First-principles data

Task: estimate the r2SCAN+rVV10 result for C₁₃H₇NF₄ (101) (space group P1̄).
Answer: ionization potential 5.52 eV

Task: estimate the r²SCAN result for beta-SnB₄O₇ (010).
Answer: ionization potential 5.21 eV